| Formula | Symmetry | Functional | ΔEf [eV/atom] |
|---|---|---|---|
| HgPt₂Sr₂ | Immm | r²SCAN | -0.82 |